r2SCAN meta-GGA predicts that Al$_3$CuLiNiY$_3$ [#190] (+2.4% (0001) biaxial strain) has a mean atomic volume of 19.6 Å3/atom.